Calculated properties

amorphous SiO2 with 4.1 Si-CH3 groups/nm², O atom (in CO2; bonded to C) of reacted CO2 (turned into C2H3O2 (with CH3 from the slab, on Si)), coverage 0.69 per nm² by r2SCAN on r2SCAN+rVV10 geometries (remark: one small patch, and a learned potential made the glass; other products may be lower) → atoms-in-molecules (AIM) charge on O in the ground state -1.20 e, Bader charge on core-ionised O, counting the hole's positive charge -0.67 e, Bader electrons gained by the adsorbate upon core-hole creation (overestimates the charge transfer) 0.39
monoclinic HfO2, Ti atom occupying a Hf lattice site complexed with a missing O atom, charge +2, on the O site with 3 Hf at 2.04 to 2.14 Å by r2SCAN meta-GGA → Bader effective charge of an individual O atom at a distance of 1.9 Å from the defect center -1.27 e, Bader effective charge of an individual O atom at a distance of 2.0 Å from the defect center -1.23 e, Bader effective charge of an individual O atom at a distance of 2.2 Å from the defect center -1.31 e, Bader effective charge of an individual O atom at a distance of 2.3 Å from the defect center -1.33 e, Bader effective charge of an individual Hf atom at a distance of 2.8 Å from the defect center 2.62 e, ⟨q_Bader⟩ over 2 O atoms at 2.9 Å from the defect centre -1.29 e